Computed values

GGA-PBEsol predicts that the (0 0 1) surface of tetragonal diiron arsenide (Fe2As) [P4/nmm, No. 129] (11.5 Å film) has an E_vac − EF of 4.0 eV.

GGA-PBE gives the tetragonal Pb2TiBeCa (1 0 0) surface [P4/nmm, No. 129] (9.0 Å film) a near-Fermi-level density of states (DOS, window half-width ≈ 0.2 eV) of 0.428 states/eV per atom and a maximum site-projected spin moment of 0.000 μ_B.

BLYP gives the hexagonal SnCu3 (0001) surface [P63/mmc, No. 194] (8.5 Å film) a surface energy σ of 0.7 J/m².

MACE-MPA-0 (machine-learned potential) predicts that a C-on-N substitution (next to 6 Zr) in cubic Zr3HfN4 [Pm-3m, No. 221] (1 in 16) has a substitution energy of 1.3 eV.

vdW-DF2 gives the hexagonal GaAuHf (11-20) surface [P-6m2, No. 187] (4.5 Å film) an E_vac − EF of 4.4 eV.

r²SCAN+D3(BJ) gives a two-dimensional structure of monoclinic In4Se3S [Cm, No. 8] (1 layer) (remark: doubtful) a harmonic average of the effective mass of holes over crystal directions of 3.016 mₑ.

GGA-PBEsol gives a Pb-on-Al substitution (site 3 of 3) in tetragonal Al7GaAs8 [P-4m2, No. 115] (1 in 14) a theoretical widest gap in the density of states around EF of 0.773 eV and a theoretical energy of the lowest unoccupied state relative to the highest occupied state of 0.000 eV.

GGA-PBE gives the bcc iron (0 0 1) surface (21.2 Å film) a surface energy σ of 2.5 J/m². Experiment gives Fe (bcc, Im-3m) a mean surface energy of 2.1 J/m².

r²SCAN+D3(BJ) predicts that a sheet of Sb2Te3 [R-3m] (3 layers) has an ionization potential (IP) of 4.6 eV.

HSE06@PBE predicts that the α-quartz-type carbon dioxide (0001) surface (7.7 Å film) has an ionization potential (IP) of 10.6 eV.

WC predicts that neutral interstitial N in tetragonal ditungsten boride (W2B) [I4/mcm, No. 140] (under -2% of biaxial strain in the (001) plane, 24-atom cell) has a near-Fermi-level density of states (DOS, window half-width ≈ 0.4 eV) of 0.520 states/eV per atom.

DFT-LDA gives the B27 titanium monosilicide (0 1 0) surface (11.0 Å film) a near-Fermi-level density of states (DOS, window half-width ≈ 0.2 eV) of 0.583 states/eV per atom.